We ran PET-OMat-S (machine-learned potential) on tetragonal SrMg2Ge2 (#139) and found that its Hill shear modulus is 28.32 GPa, its Hill-averaged Young's modulus is 69.84 GPa, its elastic stiffness coefficient c11 is 87.66 GPa, its elastic stiffness coefficient c12 is 12.78 GPa, its elastic stiffness coefficient c13 is 29.25 GPa and its elastic stiffness coefficient c33 is 74.85 GPa.
When tetragonal Rh6CoNi (#123) (1 + 1 superlattice) is calculated with MACE-MPA-0 (machine-learned potential), the Hill shear modulus is 128.4 GPa, the Hill-averaged Young's modulus is 329.3 GPa, the VRH Poisson's ratio is 0.282, the longitudinal sound velocity v_l (polycrystalline) is 6.140 km/s, the transverse wave speed c_T in a polycrystalline solid is 3.383 km/s and the Debye temperature from elastic constants is 470.3 K.
We ran DFT (r2SCAN) on tetragonal GeS2 (germanium(IV) sulfide) (#122) and found that its Hill shear modulus is 16.51 GPa, its Hill-averaged Young's modulus is 40.41 GPa, its elastic stiffness coefficient c11 is 46.08 GPa, its elastic stiffness coefficient c12 is -0.69 GPa, its elastic stiffness coefficient c13 is 25.20 GPa and its elastic stiffness coefficient c33 is 46.15 GPa. Experimentally, GeS2 (amorphous) has a shear modulus of 6.06 GPa (glass, listed for glass transition range) and a Young's modulus of 20 GPa.
We ran PET-OMat-S (machine-learned potential) on Cr6SnGe (P-6m2) (1 + 1 superlattice) and found that its Hill shear modulus is 72.50 GPa, its Hill-averaged Young's modulus is 190.2 GPa, its Γ-point frequency of the computational cell's topmost phonon branch is 321.5 1/cm, its VRH Poisson's ratio is 0.311, its longitudinal sound velocity v_l (polycrystalline) is 5.800 km/s and its transverse wave speed c_T in a polycrystalline solid is 3.035 km/s.
When rhombohedral Sc2Os3Co (#166) is calculated with MACE-MPA-0 (machine-learned potential), the Hill shear modulus is 85.89 GPa, the Hill-averaged Young's modulus is 228.0 GPa, the elastic stiffness coefficient c11 is 372.6 GPa, the elastic stiffness coefficient c12 is 200.4 GPa, the elastic stiffness coefficient c13 is 132.9 GPa and the elastic stiffness coefficient c33 is 320.6 GPa.
We ran MACE-MPA-0 (machine-learned potential) on trigonal ordered CuCNSe0.5S0.5 (#156) (1 + 1 superlattice) and found that its Hill shear modulus is 11.78 GPa, its Hill-averaged Young's modulus is 32.56 GPa, its Γ-point frequency of the computational cell's topmost phonon branch is 2205 1/cm, its VRH Poisson's ratio is 0.382, its longitudinal sound velocity v_l (polycrystalline) is 4.401 km/s and its transverse wave speed c_T in a polycrystalline solid is 1.924 km/s.
When monoclinic ordered ZrSi0.5Ge0.5 (#14) (2 + 2 superlattice) is calculated with PET-MAD-S 1.6 (machine-learned potential), the Hill shear modulus is 73.03 GPa, the Hill-averaged Young's modulus is 182.6 GPa, the VRH Poisson's ratio is 0.250, the longitudinal sound velocity v_l (polycrystalline) is 5.836 km/s, the transverse wave speed c_T in a polycrystalline solid is 3.369 km/s and the Debye temperature from elastic constants is 422.8 K.
We ran PET-OMAD-S (machine-learned potential) on hexagonal AgAuIn4 (#187) (1 + 1 superlattice) and found that its Hill shear modulus is 12.38 GPa, its Hill-averaged Young's modulus is 34.61 GPa, its Γ-point frequency of the computational cell's topmost phonon branch is 156.7 1/cm, its VRH Poisson's ratio is 0.398, its longitudinal sound velocity v_l (polycrystalline) is 2.771 km/s and its transverse wave speed c_T in a polycrystalline solid is 1.139 km/s.
We ran PET-OMat-S (machine-learned potential) on monoclinic MgZnSbN3 (#8) (1 + 1 superlattice) and found that its Hill shear modulus is 61.38 GPa, its Hill-averaged Young's modulus is 156.7 GPa, its Γ-point frequency of the computational cell's topmost phonon branch is 705.0 1/cm, its VRH Poisson's ratio is 0.276, its longitudinal sound velocity v_l (polycrystalline) is 6.219 km/s and its transverse wave speed c_T in a polycrystalline solid is 3.458 km/s.
When SrAgBi (P63mc) is calculated with DFT (r2SCAN), the Hill shear modulus is 24.05 GPa, the Hill-averaged Young's modulus is 59.06 GPa, the elastic stiffness coefficient c11 is 98.85 GPa, the elastic stiffness coefficient c12 is 40.72 GPa, the elastic stiffness coefficient c13 is 16.01 GPa and the elastic stiffness coefficient c33 is 35.34 GPa.
We ran MACE-MPA-0 (machine-learned potential) on tetragonal MnCu4ZnInGa (#123) (1 + 1 superlattice) (remark: doubtful: it relaxed to a cell whose proportions differ from the given one's by over 8%) and found that its Hill shear modulus is 27.36 GPa, its Hill-averaged Young's modulus is 75.67 GPa, its elastic stiffness coefficient c11 is 173.2 GPa, its elastic stiffness coefficient c12 is 41.36 GPa, its elastic stiffness coefficient c13 is 106.7 GPa and its elastic stiffness coefficient c33 is 117.2 GPa.
When HfTaSi (Pnma) is calculated with PET-OMat-S (machine-learned potential), the Hill shear modulus is 87.78 GPa, the Hill-averaged Young's modulus is 224.4 GPa, the Γ-point frequency of the computational cell's topmost phonon branch is 390.5 1/cm, the VRH Poisson's ratio is 0.278, the longitudinal sound velocity v_l (polycrystalline) is 4.860 km/s and the transverse wave speed c_T in a polycrystalline solid is 2.693 km/s.